DFT results

## I1 Li1 O6 Pb2 in Fm-3m, biaxially strained by +3% in the (111) plane, cell otherwise fixed
PET-MAD-S 1.6 (machine-learned potential) results
E_strain: 13.50 meV per atom
half-trace of the in-plane stress tensor (compression negative): 4.701 GPa

## Ba1 Ca1 O4 Ru1 in I4mm
DFT-PBEsol results
formation enthalpy: -2.1 eV per atom

## Ga5PAs4 in I-4, +1.5% biaxial strain in the (001) plane
DFT-PBE results
E_strain: 3.470 meV per atom
half-trace of the in-plane stress tensor (compression negative): 1.584 GPa

## Mo1 Re3 Te8 in P-6m2
optB88-vdW results
cell volume per atom: 28 A^3/atom

## KAg2Cl3 in Immm, on the lattice of KNa2Cl3
SevenNet-l3i5 (machine-learned potential) results
remark: without LO-TO splitting
ω_max(Γ): 194 cm-1

## Mo1 S2 Se2 W1 in P-6m2, biaxial ε_∥ = -0.5%, (0001) plane
GFN1-xTB (tight binding) results
cell volume per atom: 18 A^3/atom

## ZrWC2 in Pmm2
DFT-r2SCAN results
distance from Zr to its farthest first-shell neighbor: 2.450 Å

## InAl4GaN6 in P3m1
DFT (LDA) results
formation enthalpy: -1.3 eV per atom

## Ag6 In1 Sn1 in P4/mmm, biaxial ε_∥ = -1.5%, (001) plane
MACE-MPA-0 (machine-learned potential) results
E_strain: 1.558 meV per atom
half-trace of the in-plane stress tensor (compression negative): -0.911 GPa

## MgZnSe2 in R3m
DFT-PBEsol results
Hill shear modulus: 19.96 GPa
polycrystalline Young's modulus (Hill): 53.43 GPa
c11: 87.58 GPa
c12: 40.65 GPa
c13: 35.74 GPa

## ordered GeS0.25Se0.75 in Cc
DFT (LDA) results
remark: doubtful: it includes the strain energy of another functional's geometry
relative energy vs. Pm ordering: -0.111 meV per atom

## ordered AlP0.5Sb0.5 in R3m, biaxially strained by +1.6% in the (0001) plane, cell otherwise fixed
DFT-PBEsol results
lowest zone-center optical phonon frequency (negative if imaginary): 72.39 cm-1